First-principles data

## Sr4Se3S (space group R-3m, rhombohedral), at 300 K
r²SCAN+rVV10 results
lattice thermal conductivity (a): 9.1 W/(m K)
lattice thermal conductivity (b): 9.1 W/(m K)
lattice thermal conductivity (c): 8.3 W/(m K)

## RuAl2 (space group I4/mmm), at 600 K
r2SCAN results
lattice thermal conductivity (a): 11 W/(m K)
lattice thermal conductivity (b): 11 W/(m K)
lattice thermal conductivity (c): 11 W/(m K)

## Y4AgBiS8 (space group R3m), at 300 K
r²SCAN+rVV10 results
lattice thermal conductivity (a): 1.7 W/(m K)
lattice thermal conductivity (b): 1.7 W/(m K)
lattice thermal conductivity (c): 1.7 W/(m K)

## Ba2MgB2O6 (space group R-3m, rhombohedral), at 300 K
r2SCAN results
lattice thermal conductivity (a): 3.7 W/(m K)
lattice thermal conductivity (b): 3.7 W/(m K)
lattice thermal conductivity (c): 2.2 W/(m K)

## Dy2O2(SO4) (space group C2/c), at 600 K
r2SCAN results
lattice thermal conductivity: 2.3 W/(m K)
isotopically pure lattice thermal conductivity: 2.3 W/(m K)
lattice thermal conductivity in 100 nm grains: 2.1 W/(m K)
lattice thermal diffusivity: 0.73 mm²/s
isochoric heat capacity: 3.14 MJ/(m³ K)
heat capacity weighted anharmonic linewidth percent of frequency: 3.8

## perovskite GaPrO3, at 300 K
r2SCAN results
lattice thermal conductivity (a): 5.1 W/(m K)
lattice thermal conductivity (b): 5.8 W/(m K)
lattice thermal conductivity (c): 6.6 W/(m K)

## VRbP2S7 (space group C2, monoclinic), at 300 K
r²SCAN+rVV10 results
lattice thermal conductivity: 0.83 W/(m K)
isotopically pure lattice thermal conductivity: 0.83 W/(m K)
lattice thermal conductivity in 100 nm grains: 0.77 W/(m K)
lattice thermal diffusivity: 0.56 mm²/s
isochoric heat capacity: 1.49 MJ/(m³ K)
heat capacity weighted anharmonic linewidth percent of frequency: 3.2

## Ba2BiCmO6 (space group P21/c), at 300 K
r2SCAN results
lattice thermal conductivity (a): 1.7 W/(m K)
lattice thermal conductivity (b): 1.7 W/(m K)
lattice thermal conductivity (c): 1.4 W/(m K)

## Ag6TaVS8 (space group P-4m2), at 300 K
r²SCAN+rVV10 results
lattice thermal conductivity: 1.3 W/(m K)
isotopically pure lattice thermal conductivity: 1.3 W/(m K)
lattice thermal conductivity in 100 nm grains: 0.84 W/(m K)
lattice thermal diffusivity: 0.89 mm²/s
isochoric heat capacity: 1.42 MJ/(m³ K)
heat capacity weighted anharmonic linewidth percent of frequency: 5.6

## Pb15TiO17 (space group Pmm2), at 300 K
r²SCAN+rVV10 results
lattice thermal conductivity: 3.7 W/(m K)
isotopically pure lattice thermal conductivity: 3.7 W/(m K)
lattice thermal conductivity in 100 nm grains: 2.9 W/(m K)
lattice thermal diffusivity: 1.9 mm²/s
isochoric heat capacity: 1.93 MJ/(m³ K)
heat capacity weighted anharmonic linewidth percent of frequency: 3.2

## Y2SeS2 (space group Immm, orthorhombic), at 300 K
r²SCAN+rVV10 results
lattice thermal conductivity: 8.5 W/(m K)
isotopically pure lattice thermal conductivity: 8.6 W/(m K)
lattice thermal conductivity in 100 nm grains: 5.2 W/(m K)
lattice thermal diffusivity: 6.0 mm²/s
isochoric heat capacity: 1.41 MJ/(m³ K)
heat capacity weighted anharmonic linewidth percent of frequency: 1.4

## Ac2SrH4S2 (space group I4/mmm, tetragonal), at 300 K
r2SCAN results
lattice thermal conductivity (a): 9.8 W/(m K)
lattice thermal conductivity (b): 9.8 W/(m K)
lattice thermal conductivity (c): 4.9 W/(m K)

## ZrSrTeO6 (space group P-31c, trigonal), at 300 K
r2SCAN results
lattice thermal conductivity (a): 5.8 W/(m K)
lattice thermal conductivity (b): 5.8 W/(m K)
lattice thermal conductivity (c): 3.2 W/(m K)

## CrPSeS3 (space group C2/m, monoclinic), at 600 K
r²SCAN+rVV10 results
lattice thermal conductivity: 4.2 W/(m K)
isotopically pure lattice thermal conductivity: 4.2 W/(m K)
lattice thermal conductivity in 100 nm grains: 2.8 W/(m K)
lattice thermal diffusivity: 2.2 mm²/s
isochoric heat capacity: 1.90 MJ/(m³ K)
heat capacity weighted anharmonic linewidth percent of frequency: 1.5

## V3RbCs2F12 (space group P-1, triclinic), at 300 K
r²SCAN+U results
lattice thermal conductivity: 0.83 W/(m K)
isotopically pure lattice thermal conductivity: 0.83 W/(m K)
lattice thermal conductivity in 100 nm grains: 0.80 W/(m K)
lattice thermal diffusivity: 0.40 mm²/s
isochoric heat capacity: 2.07 MJ/(m³ K)
heat capacity weighted anharmonic linewidth percent of frequency: 6.7

## Ba2LaSbO6 (space group R-3), at 300 K
r2SCAN results
lattice thermal conductivity (a): 1.1 W/(m K)
lattice thermal conductivity (b): 1.1 W/(m K)
lattice thermal conductivity (c): 1.2 W/(m K)

## MgPdF6 (space group R-3), at 300 K
r2SCAN results
lattice thermal conductivity: 10 W/(m K)
isotopically pure lattice thermal conductivity: 10 W/(m K)
lattice thermal conductivity in 100 nm grains: 7.2 W/(m K)
lattice thermal diffusivity: 3.8 mm²/s
isochoric heat capacity: 2.76 MJ/(m³ K)
heat capacity weighted anharmonic linewidth percent of frequency: 1.8

## ScPSe2S2 (space group P-1), at 600 K
r²SCAN+rVV10 results
lattice thermal conductivity: 1.2 W/(m K)
isotopically pure lattice thermal conductivity: 1.2 W/(m K)
lattice thermal conductivity in 100 nm grains: 0.98 W/(m K)
lattice thermal diffusivity: 0.69 mm²/s
isochoric heat capacity: 1.69 MJ/(m³ K)
heat capacity weighted anharmonic linewidth percent of frequency: 4.4

## Ba3GeO5 (space group P4/ncc, tetragonal), at 300 K
r2SCAN results
lattice thermal conductivity: 1.3 W/(m K)
isotopically pure lattice thermal conductivity: 1.3 W/(m K)
lattice thermal conductivity in 100 nm grains: 1.2 W/(m K)
lattice thermal diffusivity: 0.66 mm²/s
isochoric heat capacity: 2.01 MJ/(m³ K)
heat capacity weighted anharmonic linewidth percent of frequency: 4.8

## CdI2-type VI2, at 300 K
r²SCAN+U+rVV10 results
lattice thermal conductivity: 7.9 W/(m K)
isotopically pure lattice thermal conductivity: 7.9 W/(m K)
lattice thermal conductivity in 100 nm grains: 5.3 W/(m K)
lattice thermal diffusivity: 6.5 mm²/s
isochoric heat capacity: 1.23 MJ/(m³ K)
heat capacity weighted anharmonic linewidth percent of frequency: 0.90

## BiSr3As (space group Pmmn, orthorhombic), at 300 K
r²SCAN+rVV10 results
lattice thermal conductivity: 0.62 W/(m K)
isotopically pure lattice thermal conductivity: 0.62 W/(m K)
lattice thermal conductivity in 100 nm grains: 0.56 W/(m K)
lattice thermal diffusivity: 0.55 mm²/s
isochoric heat capacity: 1.13 MJ/(m³ K)
heat capacity weighted anharmonic linewidth percent of frequency: 6.7

## Ba2Sr(BO3)2 (space group R-3m), at 300 K
r2SCAN results
lattice thermal conductivity (a): 1.5 W/(m K)
lattice thermal conductivity (b): 1.5 W/(m K)
lattice thermal conductivity (c): 1.5 W/(m K)

## TiMn3Se6 (space group R3, rhombohedral), at 300 K
r2SCAN results
remark: metallic, and in good metals electrons carry most of the heat; the lattice part leaves out scattering by electrons, so may be too high
lattice thermal conductivity: 1.9 W/(m K)
isotopically pure lattice thermal conductivity: 2.0 W/(m K)
lattice thermal conductivity in 100 nm grains: 1.5 W/(m K)
lattice thermal diffusivity: 1.0 mm²/s
isochoric heat capacity: 1.86 MJ/(m³ K)
heat capacity weighted anharmonic linewidth percent of frequency: 3.2

## ZrHf3S8 (space group R-3m, rhombohedral), at 300 K
r²SCAN+rVV10 results
lattice thermal conductivity: 8.5 W/(m K)
isotopically pure lattice thermal conductivity: 8.5 W/(m K)
lattice thermal conductivity in 100 nm grains: 4.2 W/(m K)
lattice thermal diffusivity: 5.2 mm²/s
isochoric heat capacity: 1.62 MJ/(m³ K)
heat capacity weighted anharmonic linewidth percent of frequency: 3.8